Calculated properties

Calculations on the (11-20) surface of Ca2AsI [R-3m] (4.3 Å film) with HSE06 yield a theoretical electronic band gap of 2.08 eV.

Calculations on a neutral O vacancy (site 3 of 3) in Ca3MgO4 [Pmmm] (32-atom cell, from the pure elements) with MS-B86bl (remark: doubtful: it includes the strain energy of another functional's geometry) yield a defect formation energy of 6.29 eV.

With HSE06+D3(BJ), we obtain for the V_S^× defect (site 2 of 3) in TaSnS3Se [No. 156] (calculated in a cell of 24 atoms) (remark: doubtful) a DOS near EF (about ±0.4 eV) of 0.241 states/eV per atom.

Calculations on the V_Ni^× defect (6-fold site) in CuCo3Ni2S8 [No. 160] (calculated in a cell of 28 atoms) with PBEsol yield a DOS near EF (about ±0.4 eV) of 0.567 states/eV per atom.

With PBEsol, we obtain for the (010) surface of NpPt [Cmcm] (20.6 Å film) a DOS near EF (about ±0.2 eV) of 3.833 states/eV per atom, a spin polarization around the Fermi energy of 84.54 % and a maximum site-projected spin moment of 3.627 μB.

With r²SCAN, we obtain for the (111) surface of Fe [Fm-3m] (5.9 Å film) (remark: doubtful) a total magnetic moment per atom of 2.96 μB/atom.

With HISS, we obtain for La2GdAl3F18 [Immm] a total magnetic moment per atom of 0.29 μB/atom.

With HSE06+D3(BJ), we obtain for HfTiS2Se2 [P2/m] a bulk modulus B of 46 GPa.

With SOGGA, we obtain for the (100) surface of HfTaGe [I4/mmm] (7.7 Å film) a DOS near EF (about ±0.2 eV) of 0.998 states/eV per atom.

Calculations on ScHfTaO6 [No. 102] with MACE-MPA-0 (machine-learned potential) (remark: without LO-TO splitting) yield an ω_max(Γ) of 797 1/cm.

With PBEsol, we obtain for the P_Si defect (site 6 of 6) in ordered Sn0.1Ge0.3Si0.6 [No. 160] (1 of 42 replaced) a theoretical energy gap between occupied and unoccupied states of 0.000 eV.

Calculations on TaTi5In2 [No. 139] with PBEsol yield a bulk modulus B of 120 GPa.

Calculations on a (0 1 0)-oriented Lu2Si2O7 surface [No. 14] (5.3 Å thick film) with PBEsol+D3 yield an ionization potential of 6.20 eV.

With r²SCAN, we obtain for the V_Zn^× defect (8-fold site) in BaMg6Zn4 [No. 187] (calculated in a cell of 33 atoms) an average outward breathing displacement of the defect's nearest neighbours of 0.022 Å and a greatest distance moved by any host atom of 0.126 Å.

Calculations on Nb2TiVO8 [Imm2] with PET-OMat-S (machine-learned potential) yield a V/N of 11.8 Å³ per atom.

Calculations on CaLaCo4P4 [No. 123] with HSE06 yield a theoretical electronic band gap of 0.00 eV.

With PBEsol, we obtain for the V_Zn^× defect (12-fold site) in ScZn2 [No. 194] (calculated in a cell of 36 atoms) a DOS near EF (about ±0.4 eV) of 0.866 states/eV per atom.

With PBEsol, we obtain for Sr substituting for Ru in RuSn2 [I4/mcm] (1 in 8) a DOS near EF (about ±0.4 eV) of 0.523 states/eV per atom.

Calculations on a (0 0 1)-oriented LiLaGe2 surface [No. 62] (16.2 Å thick film) with PBEsol yield a work function φ of 3.51 eV.

Calculations on the As_P defect (site 5 of 8) in ordered In0.875Ga0.125P [No. 8] (1 of 16 replaced) with HSE06 yield a theoretical largest eigenvalue gap in the neighborhood of the Fermi level of 1.356 eV and a theoretical energy gap between occupied and unoccupied states of 1.356 eV.

Calculations on the V_Sc^× defect (site 3 of 3) in Sc2GeO5 [No. 15] (48-atom supercell, elemental reference states) with PBEsol yield a defect formation energy of 14.90 eV.

Calculations on a (0001)-oriented Ta5Mo2 surface [No. 166] (19.5 Å thick film) with HSE06 yield a theoretical electronic band gap of 0.00 eV.

With PBEsol, we obtain for a (1 1 0)-oriented TaPt surface [No. 129] (7.1 Å thick film) (remark: doubtful) a DOS near EF (about ±0.2 eV) of 0.744 states/eV per atom.

With r²SCAN+SOC, we obtain for a (11-20)-oriented Rh3Cu surface [No. 166] (8.0 Å thick film) (remark: doubtful: it includes the strain energy of another functional's geometry) a surface energy of 2.42 J/m^2.

Calculations on Cs2LiIrBr6 [No. 164] with LDA (remark: doubtful) yield a harmonic average of the effective mass of holes over crystal directions of 2.303 m_e.

With PBEsol, we obtain for the He_i^× defect in Nb2Ni2GeSi [No. 99] (24-atom supercell, elemental reference states) a defect formation energy of 3.85 eV.

Calculations on the Re_Mn defect in MnAu2Al [No. 123] (1 of 8 replaced) with r²SCAN (remark: not the ground state; doubtful) yield a unit-cell parameter a of 4.267 Å, a c lattice constant of 3.563 Å, a doped-site bond distance d_avg, averaged over the 12 nearest neighbours of 2.844 Å and a per-atom volume change ΔV/V0 of -0.121 %.

Calculations on Na substituting for Ca in CaZnIn5 [P4/mmm] (1 in 4) with PBEsol yield a DOS near EF (about ±0.4 eV) of 0.434 states/eV per atom.

With r²SCAN, we obtain for a (0 0 1)-oriented Ta2Pd surface [No. 129] (9.3 Å thick film) a surface energy of 3.48 J/m^2.

Calculations on a neutral I-on-Hg antisite in KHgC2N2I [Cmcm] (28-atom cell) with r²SCAN (remark: doubtful) yield a net spin magnetization integrated over the cell of 0.111 μB and a maximum site-projected spin moment of 0.020 μB.

Calculations on the Si_Sn^× defect (site 4 of 5) in Si6GeSn5 [No. 8] (calculated in a cell of 36 atoms) with vdW-DF3-opt1 yield a DOS near EF (about ±0.4 eV) of 0.109 states/eV per atom.

Calculations on Ag12SiGeS2O16 [I-4m2] with r²SCAN yield a V/N of 13.7 Å³ per atom.